DFT results

a-InGaZnO (In:Ga:Zn = 2:1:3), In atom (with a share of the trapped electrons; neighbours O at 2.05, 2.10, 2.17 and 2.28 Å; nearest metal In at 2.76 Å; 2.39 Å from the defect) at an O vacancy holding one H (charge -1; as H on metal; the missing O was bonded to 1 In and 2 Zn; nearest metals Zn at 1.9 Å, Zn at 2.2 Å, In at 2.4 Å, In at 2.8 Å and Zn at 3.1 Å)
functional: r²SCAN
remark: such values missed their lab check, which had only other elements; a learned potential made the glass; it may ionize in a larger cell; metals trap two of the electrons, and in HSE06 such forms are almost never as stable as charge +1
¹¹⁵In quadrupolar coupling constant C_Q: 304 MHz
quadrupolar asymmetry: 0.57

amorphous InGaZnO4 of low density (5.24 g/cm³), In atom (bonded to 6 O; to 5 O without the defect; 2.65 Å from the defect) at interstitial H (charge -1; as a hydroxyl; nearest metals Zn at 2.5 Å, In at 2.7 Å, In at 2.9 Å, Zn at 3.0 Å and In at 3.4 Å)
functional: LAK on r2SCAN geometries
remark: such values missed their lab check, which had only other elements; a learned potential made the glass; the structure isn't a minimum in HSE06; it may ionize in a larger cell; metals trap two of the electrons, and in HSE06 such forms are almost never as stable as charge +1
¹¹⁵In quadrupolar coupling constant C_Q: 332 MHz

amorphous In-Ga-Zn oxide (In:Ga:Zn = 2:1:1), In atom (neighbours O at 2.06, 2.09, 2.12 and 2.30 Å; H at 1.85 Å; nearest metal Ga at 3.11 Å; 1.85 Å from the defect) at an O vacancy holding two H (charge 0; as two H on metals; the missing O was bonded to 4 In; nearest metals In at 1.9 Å, In at 2.4 Å, In at 2.6 Å, In at 3.5 Å and In at 3.6 Å)
functional: LAK on r2SCAN geometries
remark: such values missed their lab check, which had only other elements; a learned potential made the glass; includes a lasting rearrangement of the glass
¹¹⁵In quadrupolar coupling constant C_Q: -114 MHz
quadrupolar asymmetry: 0.89

amorphous In-Ga-Zn oxide (In:Ga:Zn = 4:1:1), In atom (bonded to 5 O; to 6 O without the defect; 2.60 Å from the defect) at an O vacancy (charge +2; the missing O was bonded to 3 In and 1 Ga; nearest metals Ga at 2.1 Å, In at 2.5 Å, In at 2.5 Å, In at 2.6 Å and Zn at 2.8 Å)
functional: LAK on r2SCAN geometries
remark: such values missed their lab check, which had only other elements; a learned potential made the glass
¹¹⁵In quadrupolar coupling constant C_Q: -245 MHz

amorphous In-Ga-Zn oxide (In:Ga:Zn = 5:1:3), In atom (bonded to 6 O; 3.17 Å from the defect) at an O vacancy holding two H (charge +2; as one H on metal and a hydroxyl; the missing O was bonded to 2 In and 1 Zn; nearest metals In at 2.0 Å, In at 2.1 Å, Zn at 2.3 Å, In at 3.2 Å and Zn at 3.3 Å)
functional: r²SCAN
remark: such values missed their lab check, which had only other elements; a learned potential made the glass
¹¹⁵In quadrupolar coupling constant C_Q: 102 MHz
quadrupolar asymmetry: 0.85

amorphous indium-gallium oxide (2:1 In:Ga), In atom (bonded to 5 O at 2.05 to 2.22 Å), pristine, quenched model 2
functional: HSE06 on r2SCAN geometries
remark: such values missed their lab check, which had only other elements; a learned potential made the glass
¹¹⁵In quadrupolar coupling constant C_Q: -326 MHz

a-InGaZnO (In:Ga:Zn = 1:1:2), In atom (bonded to 4 O and 1 H; to 4 O without the defect; 1.97 Å from the defect) at interstitial H (charge -1; as H on metal; nearest metals Zn at 1.7 Å, In at 2.0 Å, Zn at 2.5 Å, Ga at 3.1 Å and Zn at 3.1 Å)
functional: HSE06 on r2SCAN geometries
remark: such values missed their lab check, which had only other elements; a learned potential made the glass; usually not the lowest form at this charge; the sign means little, as η is near 1
¹¹⁵In quadrupolar coupling constant C_Q: 217 MHz

a-In2O3, In atom (bonded to 5 O; to 6 O without the defect; 1.93 Å from the defect) at an O vacancy (charge +2; the missing O was bonded to 4 In; nearest metals In at 1.9 Å, In at 2.3 Å, In at 2.6 Å, In at 2.8 Å and In at 3.0 Å)
functional: LAK on r2SCAN geometries
remark: such values missed their lab check, which had only other elements; a learned potential made the glass
¹¹⁵In quadrupolar coupling constant C_Q: 298 MHz

a-InGaZnO (In:Ga:Zn = 3:1:1), In atom (bonded to 6 O at 2.10 to 2.31 Å), pristine, quenched model 1
functional: HSE06 on r2SCAN geometries
remark: such values missed their lab check, which had only other elements; a learned potential made the glass; the sign means little, as η is near 1
¹¹⁵In quadrupolar coupling constant C_Q: -160 MHz

a-InGaZnO (In:Ga:Zn = 5:1:6), In atom (bonded to 6 O; 2.77 Å from the defect) at interstitial H (charge -1; as a hydroxyl; nearest metals Zn at 2.3 Å, In at 2.6 Å, In at 2.8 Å, Zn at 2.9 Å and In at 2.9 Å)
functional: HSE06 on r2SCAN geometries
remark: such values missed their lab check, which had only other elements; a learned potential made the glass; it may ionize in a larger cell; metals trap two of the electrons, and in HSE06 such forms are almost never as stable as charge +1
¹¹⁵In quadrupolar coupling constant C_Q: 251 MHz

amorphous indium-gallium oxide (1:1 In:Ga), In atom (neighbours O at 2.10, 2.21, 2.22 and 2.28 Å; H at 1.77 Å; nearest metal Ga at 3.29 Å; 1.77 Å from the defect) at interstitial H (charge -1; as H on metal; nearest metals In at 1.8 Å, Ga at 2.7 Å, In at 2.8 Å, Ga at 2.9 Å and Ga at 3.1 Å)
functional: r²SCAN
remark: such values missed their lab check, which had only other elements; a learned potential made the glass; usually not the lowest form at this charge; the sign means little, as η is near 1
¹¹⁵In quadrupolar coupling constant C_Q: 288 MHz
quadrupolar asymmetry: 0.98

amorphous indium-gallium oxide (3:1 In:Ga), In atom (bonded to 5 O; to 4 O without the defect; 2.92 Å from the defect) at interstitial H (charge -1; as a hydroxyl; nearest metals In at 2.6 Å, In at 2.8 Å, In at 2.8 Å, In at 2.9 Å and Ga at 3.0 Å)
functional: HSE06 on r2SCAN geometries
remark: such values missed their lab check, which had only other elements; a learned potential made the glass; the structure isn't a minimum in HSE06; it may ionize in a larger cell; metals trap two of the electrons, and in HSE06 such forms are almost never as stable as charge +1; includes a lasting rearrangement of the glass
¹¹⁵In quadrupolar coupling constant C_Q: -407 MHz

amorphous In-Zn oxide (In:Zn = 1:1), In atom (bonded to 5 O; to 6 O without the defect; 2.24 Å from the defect) at an O vacancy (charge 0; the missing O was bonded to 4 In; nearest metals In at 1.9 Å, In at 2.1 Å, In at 2.2 Å, In at 2.4 Å and Zn at 3.5 Å)
functional: LAK on r2SCAN geometries
remark: such values missed their lab check, which had only other elements; a learned potential made the glass; it may ionize in a larger cell
¹¹⁵In quadrupolar coupling constant C_Q: -196 MHz

a-InGaZnO (In:Ga:Zn = 2:1:2), In atom (with a share of the trapped electrons; neighbours O at 2.10, 2.14 and 2.14 Å; nearest metal Zn at 2.54 Å; 4.03 Å from the defect) at interstitial H (charge -1; as a hydroxyl; nearest metals Zn at 2.4 Å, In at 2.5 Å, Zn at 2.7 Å, Zn at 2.7 Å and In at 2.9 Å)
functional: HSE06 on r2SCAN geometries
remark: such values missed their lab check, which had only other elements; a learned potential made the glass; metals trap two of the electrons, and in HSE06 such forms are almost never as stable as charge +1; includes a lasting rearrangement of the glass
¹¹⁵In quadrupolar coupling constant C_Q: -302 MHz
quadrupolar asymmetry: 0.48

a-InGaZnO (In:Ga:Zn = 3:1:2), In atom (bonded to 6 O; 3.27 Å from the defect) at interstitial H (charge -1; as H on metal; nearest metals In at 1.7 Å, In at 3.1 Å, In at 3.3 Å, Ga at 3.6 Å and Zn at 3.7 Å)
functional: r²SCAN
remark: such values missed their lab check, which had only other elements; a learned potential made the glass; usually not the lowest form at this charge
¹¹⁵In quadrupolar coupling constant C_Q: 259 MHz
quadrupolar asymmetry: 0.79

amorphous In-Ga oxide (In:Ga = 1:2), In atom (bonded to 5 O; 3.06 Å from the defect) at interstitial H (charge +1; as a hydroxyl; nearest metals Ga at 2.3 Å, In at 2.5 Å, Ga at 2.7 Å, Ga at 2.8 Å and In at 3.1 Å)
functional: LAK on r2SCAN geometries
remark: such values missed their lab check, which had only other elements; a learned potential made the glass
¹¹⁵In quadrupolar coupling constant C_Q: 296 MHz

amorphous In-Ga-Zn oxide (In:Ga:Zn = 10:1:1), In atom (bonded to 6 O; 3.73 Å from the defect) at an O vacancy holding one H (charge +1; as H on metal; the missing O was bonded to 4 In; nearest metals In at 2.2 Å, In at 2.2 Å, In at 2.3 Å, In at 2.3 Å and In at 3.4 Å)
functional: r²SCAN
remark: such values missed their lab check, which had only other elements; a learned potential made the glass
¹¹⁵In quadrupolar coupling constant C_Q: -220 MHz
quadrupolar asymmetry: 0.83